crystal & symmetry & system & measured & functional & remark & E$_{f}$ [eV/atom] \\
\hline
monoclinic Ge1 Hf1 Ni3 Si3 & Pm, #6 & - & - & PET-OMat-S (machine-learned potential) & - & -0.39 \\
In2GaAs3 & P3m1 & - & - & PBEsol & - & -0.21 \\
monoclinic Ga8 S2 Se3 Te3 & Pm, #6 & - & - & r2SCAN+D3(BJ) & doubtful: it includes the strain energy of another functional's geometry & -0.59 \\
I4 Pb1 Sn1 & - & 2D form & - & PBE & - & -0.74 \\
WSiGe2 & P-4m2 & - & - & PBEsol & - & 0.94 \\
rhombohedral Al1 Cl12 K4 Ta1 & R$\bar{3}$m, #166 & - & - & AM05 & doubtful: it includes the strain energy of another functional's geometry & -1.76 \\
monoclinic C4 Ta3 W1 & C2/m, #12 & C2/m ordering, 46% unlike pairs & - & PW91 & doubtful: it includes the strain energy of another functional's geometry & -0.46 \\
rhombohedral Cd1 S5 Zn4 & R3m, #160 & - & - & PBEsol & - & -0.77 \\
tetragonal O5 Sn1 W1 & I4mm, #107 & - & - & LDA & - & -1.90 \\
orthorhombic Ir2 Re1 Si2 Y1 & Cmmm, #65 & - & - & PET-OMat-S (machine-learned potential) & - & -0.66 \\
orthorhombic hafnium silicate & F222, #22 & - & HfSiO4 (hafnon (zircon structure), I41/amd): formation enthalpy -2050.6 kJ/mol, or -3.5422 eV/atom (298 K, drop solution calorimetry) & PBEsol & - & -2.98 \\
trigonal Al1 Ga4 In1 N6 & P3m1, #156 & - & - & PET-OMAD-S (machine-learned potential) & - & -0.61 \\